First-principles data

We ran DFT-r2SCAN on Lu7Ag4Cu3S14 (lutetium silver copper sulfide) (P3) and found that its binding energy of a hydrogen-like donor is 100.6 meV, its orbital radius of a hydrogen-like donor is 5.2 Å and its static permittivity that screens a point charge is 14.0.